First-principles data

[GGA-PBEsol] OH-terminated α-cristobalite SiO₂(101) with 4.9 single Si-OH groups per nm², band of the O-H stretch of weakly hydrogen-bonded OH bonded to Si (the lower in wavenumber of 2 such; one mode per cell) at the reacting site before the step O-H* + Ir(MeCp)(chd) → O-Ir(chd)* + MeCpH (chd = 1,3-cyclohexadiene), slab model with a cell area of 1.6 nm² (remark: such values missed their lab check in r2SCAN+rVV10): harm. freq. = 3494 1/cm